First-principles data

Formula; Space group; Method; Remark; Mixing enthalpy with respect to Cc Li₂SiSe₃ and Cc Li₂SiS₃ [meV/atom]
Li₂SiSe₂S; No. 9; PBEsol+D3(BJ); doubtful: it includes the strain energy of another functional's geometry; -3.120